Calculated properties

## thermal ALD of Ru on Ru(10-15) from (1-isopropyl-4-methylbenzene)(cyclohexa-1,3-diene)ruthenium and NH<sub>3</sub>, doses: 10 Pa for 2 s then 100 Pa for 10 s, with 5 s purges, chd: 1,3-cyclohexadiene, cymene: p-cymene
a mean-field microkinetic model on rev-vdW-DF2 (worse than guessing on published processes) results
remark: this model missed its lab check; every site acts as a step edge in the model; the precursor already loosens a ligand as it lands; the model has no sink for the precursor's carbon, so any that stays limits growth; no growth of Ru, with solid C favoured; that may be false, as this functional puts deposition too far uphill; a gap in growth may be false, as a full layer can jam in the model
net areal density of Ru atoms added per cycle at 200 °C: 0.00 atoms/nm²